Calculations on orthorhombic Ba1 Cu1 O3 Sr1 (space group Imm2) with DFT-PBE yield a mean atomic volume of 16.4 A^3/atom.